Simulation summary

- Mg2SiO4 [P-3m1], -2.4% biaxial strain in the (0001) plane: DFT-HSE06 theoretical minimum direct band gap 6.896 eV, reciprocal of the direction-averaged inverse hole effective mass 3.644 m_0, strain energy per atom 10.10 meV/atom, average in-plane normal stress (+ tensile, − compressive) -6.562 GPa [experimental value: unstrained Mg2SiO4 (forsterite, Pnma): band gap = 7.8 eV]
- Ga2PbTe4 [Cccm]: AM05 formation enthalpy -0.3 eV/atom
- BiPd2Te [P-6m2]: PBEsol+DMFT long-time d-shell moment in the paramagnet (maximum over sites) 0.021 Bohr magnetons, largest instantaneous d-shell magnetic moment 0.706 Bohr magnetons, mass enhancement factor 1.022
- Ni4Hf3 [I4/mmm]: MACE-MPA-0 (machine-learned potential) (remark: without LO-TO splitting) highest optical phonon frequency at Γ 176 cm^-1